Calculated properties

According to GGA-PBEsol, Na2InYIBr5 [No. 1] has a heat of formation of -1.57 eV atom⁻¹.